crystal & symmetry & system & theory & remark & result \\
\hline
α-quartz SiO2 & P3221 & C on O's site next to interstitial Na & r²SCAN & C_O–Na_i(+1) is lower with its parts further apart & complex binding energy (C_O⁰ + Na_i⁺¹ → (C_O-Na_i)⁺¹, positive = bound) -0.07 eV \\
zinc-blende ZnSe & F-43m & Cl on Se's site next to interstitial H & r²SCAN & Cl_Se–H_i(+2) is lower with its parts further apart & complex binding energy (Cl_Se⁺¹ + H_i⁺¹ → (Cl_Se-H_i)⁺², positive = bound) -0.46 eV \\
zinc oxide & - & chlorine on the oxygen site adjacent to lithium on the zinc site & r²SCAN & Li_Zn probably holds its hole too weakly here & complex binding energy (Cl_O⁺¹ + Li_Zn⁻¹ → (Cl_O-Li_Zn)⁰, positive = bound) 0.85 eV \\
zinc-blende InP & F-43m & S on P's site next to a vacancy of In & HSE06 & S_P–v_In can rearrange into a lower defect; v_In can rearrange into a lower defect & complex binding energy (Fermi level in the middle of the gap, positive = bound) 1.19 eV; complex binding energy (Fermi level at the conduction band minimum, positive = bound) 1.41 eV \\
monoclinic hafnium oxide & - & fluorine on the oxygen site adjacent to strontium on the hafnium site & PBE0 & the host may rearrange around F_O–Sr_Hf(+1); the host may rearrange around Sr_Hf(0) & complex binding energy (F_O⁺¹ + Sr_Hf⁰ → (F_O-Sr_Hf)⁺¹, positive = bound) 0.65 eV \\
zinc-blende GaAs & F-43m & C on As's site next to N on As's site & r²SCAN & - & complex binding energy (C_As⁻¹ + N_As⁰ → (C_As-N_As)⁻¹, positive = bound) -0.21 eV \\
cubic diamond (carbon) & - & substitutional germanium dopant adjacent to a substitutional oxygen dopant & HSE06 & - & complex binding energy (Fermi level at the valence band maximum, positive = bound) 1.95 eV; complex binding energy (Fermi level in the middle of the gap, positive = bound) 2.02 eV; complex binding energy (Fermi level at the conduction band minimum, positive = bound) 3.14 eV; complex binding energy (neutral pair from neutral constituents, positive = bound) 2.02 eV \\
cubic boron nitride & - & magnesium on the boron site adjacent to silicon on the boron site & HSE06 & - & complex binding energy (Fermi level at the valence band maximum, positive = bound) 0.24 eV; complex binding energy (Fermi level in the middle of the gap, positive = bound) 0.78 eV; complex binding energy (Fermi level at the conduction band minimum, positive = bound) 0.65 eV; complex binding energy (neutral pair from neutral constituents, positive = bound) 5.92 eV \\
wurtzite beryllium oxide & P63mc & lithium on the beryllium site adjacent to a vacant beryllium site & PBE0 & Li_Be–v_Be can rearrange into a lower defect & complex binding energy (Li_Be⁻¹ + Va_Be⁺¹ → (Li_Be-Va_Be)⁰, positive = bound) 0.76 eV; complex binding energy (Li_Be⁻¹ + Va_Be⁰ → (Li_Be-Va_Be)⁻¹, positive = bound) 0.39 eV; complex binding energy (Li_Be⁻¹ + Va_Be⁻¹ → (Li_Be-Va_Be)⁻², positive = bound) -0.22 eV; complex binding energy (Li_Be⁻¹ + Va_Be⁻² → (Li_Be-Va_Be)⁻³, positive = bound) -1.18 eV \\
bixbyite indium oxide & Ia-3 & carbon on the oxygen site adjacent to fluorine at an interstitial site & HSE06 & C_O–F_i(+2) can rearrange into a lower defect; the host may rearrange around C_O(+4); F_i can rearrange into a lower defect & complex binding energy (C_O⁺⁴ + F_i⁻¹ + e⁻ → (C_O-F_i)⁺², positive = bound) 1.63 eV \\
beta-Ga2O3 & C2/m & Ge on Ga's site next to Mg on Ga's site & r²SCAN & - & complex binding energy (Ge_Ga⁺¹ + Mg_Ga⁰ → (Ge_Ga-Mg_Ga)⁺¹, positive = bound) 0.17 eV; complex binding energy (Ge_Ga⁺¹ + Mg_Ga⁻¹ → (Ge_Ga-Mg_Ga)⁰, positive = bound) 0.48 eV \\
4H-silicon carbide & - & chlorine on the carbon site adjacent to a vacant carbon site & r²SCAN & Cl_C–v_C(+1) has rearranged away from the named sites & complex binding energy (Cl_C⁺¹ + Va_C⁰ → (Cl_C-Va_C)⁺¹, positive = bound) 3.03 eV \\
alpha-quartz germanium dioxide & - & silicon on the germanium site adjacent to silicon on the germanium site & HSE06 & - & complex binding energy (Fermi level at the host's own trapped hole's level, positive = bound) 0.00 eV; complex binding energy (Fermi level in the middle of the gap, positive = bound) 0.00 eV; complex binding energy (Fermi level at the conduction band minimum, positive = bound) 0.00 eV; complex binding energy (neutral pair from neutral constituents, positive = bound) 0.00 eV \\
cubic BAs & F-43m & Be on B's site next to a vacancy of As & HSE06 & Be_B–v_As can rearrange into a lower defect; v_As(+1) can rearrange into a lower defect & complex binding energy (Fermi level at the valence band maximum, positive = bound) 1.43 eV \\
aluminum nitride & - & beryllium on the aluminum site adjacent to silicon on the aluminum site & r²SCAN & - & complex binding energy (Be_Al⁰ + Si_Al⁺¹ → (Be_Al-Si_Al)⁺¹, positive = bound) 0.08 eV; complex binding energy (Be_Al⁻¹ + Si_Al⁺¹ → (Be_Al-Si_Al)⁰, positive = bound) 0.63 eV \\
alpha-alumina & - & magnesium on the aluminum site adjacent to hydrogen at an interstitial site & r²SCAN & - & complex binding energy (Mg_Al⁻¹ + H_i⁺¹ → (Mg_Al-H_i)⁰, positive = bound) 0.76 eV; complex binding energy (Mg_Al⁻¹ + H_i⁻¹ → (Mg_Al-H_i)⁻², positive = bound) -0.33 eV \\
HZO & Pc & gallium on the hafnium site adjacent to titanium on the hafnium site, ordered alloy & r²SCAN & the host may rearrange around Ga_Hf–Ti_Hf(+2); the host may rearrange around Ga_Hf(+1) & complex binding energy (Ga_Hf⁺¹ + Ti_Hf⁺¹ → (Ga_Hf-Ti_Hf)⁺², positive = bound) 0.10 eV \\
IGZO & P2/m & zinc divacancy, ordered alloy & HSE06 & v_Zn–v_Zn(-4) may not be converged; v_Zn–v_Zn can rearrange into a lower defect & complex binding energy (Va_Zn⁻² + Va_Zn⁻² → (Va_Zn-Va_Zn)⁻⁴, positive = bound) -1.26 eV \\
gallium nitride & - & boron on the gallium site adjacent to beryllium at an interstitial site & HSE06 & - & complex binding energy (B_Ga⁰ + Be_i⁺² → (B_Ga-Be_i)⁺², positive = bound) 1.00 eV; complex binding energy (B_Ga⁰ + Be_i⁺² + 2 e⁻ → (B_Ga-Be_i)⁰, positive = bound) 1.65 eV \\
hafnon (hafnium silicate) & - & boron on the silicon site adjacent to a vacant oxygen site & HSE06 & - & complex binding energy (B_Si⁰ + Va_O⁺² → (B_Si-Va_O)⁺², positive = bound) 1.99 eV; complex binding energy (B_Si⁻¹ + Va_O⁺² → (B_Si-Va_O)⁺¹, positive = bound) 3.00 eV; complex binding energy (B_Si⁻¹ + Va_O⁺¹ → (B_Si-Va_O)⁰, positive = bound) 1.76 eV; complex binding energy (B_Si⁻¹ + Va_O⁰ → (B_Si-Va_O)⁻¹, positive = bound) -0.81 eV \\
disilicon dinitride oxide & Cmc21 & fluorine on the oxygen site adjacent to hydrogen at an interstitial site & HSE06 & the host may rearrange around F_O–H_i(0) & complex binding energy (F_O⁺¹ + H_i⁻¹ → (F_O-H_i)⁰, positive = bound) 2.87 eV \\
monoclinic ZrO2 & P21/c & Sr on Zr's site next to Ti on Zr's site & PBE0 & the host may rearrange around Sr_Zr–Ti_Zr(0); the host may rearrange around Sr_Zr(0) & complex binding energy (Sr_Zr⁰ + Ti_Zr⁰ → (Sr_Zr-Ti_Zr)⁰, positive = bound) 0.85 eV \\
zirconium silicate & I41/amd & aluminum on the silicon site adjacent to yttrium on the zirconium site & r²SCAN & - & complex binding energy (Al_Si⁰ + Y_Zr⁻¹ → (Al_Si-Y_Zr)⁻¹, positive = bound) -0.08 eV; complex binding energy (Al_Si⁻¹ + Y_Zr⁻¹ → (Al_Si-Y_Zr)⁻², positive = bound) -0.43 eV \\
β-silicon nitride & P63/m & titanium on the silicon site adjacent to a vacant nitrogen site & r²SCAN & - & complex binding energy (Ti_Si⁰ + Va_N⁺³ → (Ti_Si-Va_N)⁺³, positive = bound) 0.55 eV; complex binding energy (Ti_Si⁰ + Va_N⁺¹ → (Ti_Si-Va_N)⁺¹, positive = bound) 1.02 eV; complex binding energy (Ti_Si⁰ + Va_N⁰ → (Ti_Si-Va_N)⁰, positive = bound) 1.91 eV; complex binding energy (Ti_Si⁰ + Va_N⁻¹ → (Ti_Si-Va_N)⁻¹, positive = bound) 2.10 eV; complex binding energy (Ti_Si⁻¹ + Va_N⁻¹ → (Ti_Si-Va_N)⁻², positive = bound) 1.87 eV; complex binding energy (Ti_Si⁻¹ + Va_N⁻² → (Ti_Si-Va_N)⁻³, positive = bound) 1.36 eV \\
silicon & - & substitutional boron dopant adjacent to oxygen at an interstitial site & r²SCAN & - & complex binding energy (B_Si⁻¹ + O_i⁰ → (B_Si-O_i)⁻¹, positive = bound) 0.24 eV \\
rutile tin dioxide & - & antimony on the tin site adjacent to antimony on the tin site & r²SCAN & - & complex binding energy (Sb_Sn⁺¹ + Sb_Sn⁺¹ → (Sb_Sn-Sb_Sn)⁺², positive = bound) -0.37 eV \\
2H-tungsten diselenide & - & molybdenum on the tungsten site adjacent to nitrogen on the selenium site & HSE06 & - & complex binding energy (Fermi level at the valence band maximum, positive = bound) -0.10 eV; complex binding energy (Fermi level in the middle of the gap, positive = bound) -0.12 eV; complex binding energy (Fermi level at the conduction band minimum, positive = bound) -0.12 eV; complex binding energy (neutral pair from neutral constituents, positive = bound) -0.10 eV \\
zinc-blende SiGe & F-43m & vacancy of Ge next to interstitial O, an ordered alloy & HSE06 & v_Ge–O_i(-2) can rearrange into a lower defect; the host may rearrange around v_Ge–O_i(-2); v_Ge–O_i can rearrange into a lower defect; v_Ge(-3) can rearrange into a lower defect & complex binding energy (Fermi level at the conduction band minimum, positive = bound) 2.41 eV \\